{"formula": "K2Pb2Te3", "sg": "Pnma", "xc": "r2SCAN+rVV10", "incompressibility [GPa]": 19}
{"formula": "RhGa₃Hg₈Cu₄S₁₆", "sg": "I4̄", "xc": "DFT (r2SCAN)", "incompressibility [GPa]": 70}
{"formula": "AgHg₂GaSe₄ (silver mercury gallium selenide)", "sg": "I4̄2m", "xc": "DFT (r2SCAN)", "incompressibility [GPa]": 53}
{"formula": "Sn₁₅Cd₁₆CuAs₂₄P₈", "sg": "P1", "xc": "r2SCAN+rVV10", "incompressibility [GPa]": 60}
{"formula": "double perovskite WMgGdNaO₆", "xc": "r2SCAN+U", "incompressibility [GPa]": 139}
{"formula": "ScTa2C3", "sg": "Immm", "xc": "DFT (r2SCAN)", "incompressibility [GPa]": 282}
{"formula": "CeHf2N4", "sg": "Pnma", "xc": "r2SCAN+rVV10", "incompressibility [GPa]": 203}
{"formula": "C₆H₅ON₂Cl", "sg": "P2₁/c", "xc": "r2SCAN+rVV10", "incompressibility [GPa]": 15}
{"formula": "Sr₂Ti₂O₅ (strontium titanium oxide)", "sg": "P4/mmm", "xc": "DFT (r2SCAN)", "incompressibility [GPa]": 141}
{"formula": "NaAg₃TiSe₄ (sodium silver titanium selenide)", "sg": "P4̄3m", "xc": "r2SCAN+rVV10", "incompressibility [GPa]": 35}
{"formula": "Sc₁₅VC₈ (scandium vanadium carbide)", "sg": "P3m1", "xc": "DFT (r2SCAN)", "incompressibility [GPa]": 83}
{"formula": "LaCu2Al5", "sg": "Immm", "xc": "DFT (r2SCAN)", "incompressibility [GPa]": 95}
{"formula": "Tl₂S₃ (thallium sulfide)", "sg": "R3̄m", "xc": "r2SCAN+rVV10", "incompressibility [GPa]": 41}
{"formula": "intermetallic WMo", "sg": "Cmmm", "xc": "DFT (r2SCAN)", "incompressibility [GPa]": 297}
{"formula": "TiZn2In", "sg": "P4/mmm", "xc": "r2SCAN+rVV10", "incompressibility [GPa]": 108}
{"formula": "SrZn₁₅V₁₆O₄₈ (strontium zinc vanadium oxide)", "sg": "P1", "xc": "r2SCAN+U", "incompressibility [GPa]": 129}
{"formula": "CaAgF3", "sg": "R3c", "xc": "DFT (r2SCAN)", "incompressibility [GPa]": 62}
{"formula": "Lu₂WO₆ (lutetium tungsten oxide)", "sg": "P2/c", "xc": "r2SCAN+rVV10", "incompressibility [GPa]": 185}
{"formula": "SrSe₃ (strontium selenide)", "sg": "P4̄2₁m", "xc": "DFT (r2SCAN)", "incompressibility [GPa]": 37}
{"formula": "CaC2-type BaO₂", "experiment": "bulk modulus 105 GPa", "xc": "r2SCAN+rVV10", "incompressibility [GPa]": 82}
{"formula": "CsNbN2", "sg": "Fd-3m", "xc": "DFT (r2SCAN)", "incompressibility [GPa]": 104}
{"formula": "LaHfN₂ (lanthanum hafnium nitride)", "sg": "R3̄m", "xc": "DFT (r2SCAN)", "incompressibility [GPa]": 195}
{"formula": "intermetallic NdCo₄Sn₆", "sg": "I4̄2m", "xc": "r2SCAN+rVV10", "incompressibility [GPa]": 114}
{"formula": "Ta₂N (tantalum nitride)", "sg": "P3̄m1", "experiment": "Ta2N (phase not stated): bulk modulus 360 GPa", "xc": "DFT (r2SCAN)", "incompressibility [GPa]": 292}